Computed values

crystal	symmetry	case	functional	volume [Å³ per atom]
GdO$_{2}$ (gadolinium oxide)	P4$_{2}$/mnm	-	DFT-r2SCAN	15.8
ordered Al0.25Ga0.75Te0.25Se0.25S0.5	#1	-	MACE-MPA-0+D3(BJ) (machine-learned potential)	24.4
Ba2CoZnO2S2	P3m1	-	DFT-r2SCAN	21.1
Ga$_{2}$Sc$_{3}$N$_{5}$ (gallium scandium nitride)	C2/m	(010) in-plane biaxial strain of +3%	PET-OMat-S (machine-learned potential)	11.4
intermetallic La$_{2}$Ir$_{3}$CuGa$_{4}$	P$\bar{4}$m2	(110) in-plane biaxial strain of +1%	HSEsol	18.5
LiZn$_{2}$ScO$_{4}$ (lithium zinc scandium oxide)	Aem2	-	DFT-r2SCAN	12.0
intermetallic Ni$_{5}$Co$_{2}$Sn	I4/mmm	-	DFT-r2SCAN	11.6
intermetallic MgAg$_{6}$Al	P4/mmm	-	SevenNet-l3i5 (machine-learned potential)	17.7